DFT results

Formula	Space group	Case	Theory	Result
Al7P3AsSb3	Imm2	-	PBEsol	density of states within about 0.4 eV of the Fermi energy 0.355 states/eV per atom
tetragonal Nb₇Mo	P4/mmm	-0.75% biaxial strain in the (110) plane	optB86b-vdW	density of states within about 0.2 eV of the Fermi energy 1.292 states/eV per atom
monoclinic Sr₂Bi₂O₂Se₃	C2/m	-3% biaxial strain in the (001) plane	PBEsol	mh* (harmonic average over directions) 0.361 m₀; strain energy 14.55 meV per atom; mean in-plane stress σ∥ (positive = tensile) -3.288 GPa
trigonal Sn₄SSe₆Te	P3m1	+1.5% uniaxial strain along [11-20]	rVV10	density of states within about 0.4 eV of the Fermi energy 0.256 states/eV per atom; strain energy 1.239 meV per atom; stress along the uniaxial loading direction (positive for tension) 0.939 GPa
orthorhombic C₈O₄Te₂	Pca2₁	-	rVV10	incompressibility 16 GPa
TcPdO4	P21/c	-	PBEsol+DMFT	maximum long-time d-shell magnetic moment in the paramagnetic phase 0.603 Bohr magnetons; instantaneous d-shell moment (maximum over sites) 1.808 Bohr magnetons; quasiparticle mass enhancement 1.544
orthorhombic CO₂	Pbcn	at 2 GPa	r²SCAN+D3(BJ)	me* 0.73 m₀
cubic Ba₂CoPO₆	Fm3̄m	-	PBEsol+DMFT	maximum long-time d-shell magnetic moment in the paramagnetic phase 3.785 Bohr magnetons; instantaneous d-shell moment (maximum over sites) 3.810 Bohr magnetons